Calculated properties

We ran PBEsol on ordered K1.5Rb0.5GeAs2 (space group Cm, #8) and found that its m_h* (harmonic average over directions) is 0.909 mₑ, its Voigt–Reuss–Hill shear modulus is 9.38 GPa, its Hill-averaged Young's modulus is 24.52 GPa, its ω_max(Γ) of the simulation cell is 269.2 cm⁻¹, its ΔH_mix relative to Rb2GeAs2 (Ibam) and K2GeAs2 (Ibam) is 2.140 meV atom⁻¹ and its Poisson's ratio (Voigt–Reuss–Hill average) is 0.307.
When calcium palladium oxide (CaPdO3) (space group C2/m, #12) is calculated with r2SCAN+D3(BJ)-ATM (remark: doubtful), the m_h* (harmonic average over directions) is 2.394 mₑ.
We ran mTASK on Ca4AsSe2Cl (space group I4/mmm, #139) (remark: doubtful) and found that its m_h* (harmonic average over directions) is 0.896 mₑ.
When ordered InSi0.5Ge0.5S3 (space group Cm, #8) is calculated with LDA (remark: doubtful), the m_h* (harmonic average over directions) is 0.668 mₑ.
We ran PBEsol on Li6H5F (space group C2/m, #12) (remark: doubtful) and found that its m_h* (harmonic average over directions) is 0.721 mₑ.
We ran GLLB-SC on BaMg2SeS2 (space group Immm) and found that its m_h* (harmonic average over directions) is 0.542 mₑ.
When lutetium scandium vanadium oxide (LuScV2O8) (space group I-4m2, #119) is calculated with AM05, the m_h* (harmonic average over directions) is 5.176 mₑ and the ΔH_mix relative to ScVO4 (I41/amd) and LuVO4 (I41/amd) is 7.245 meV atom⁻¹.
When ordered Ga0.5Al0.5As0.75Sb0.25 (space group Amm2, #38) is calculated with MVS, the m_h* (harmonic average over directions) is 0.246 mₑ.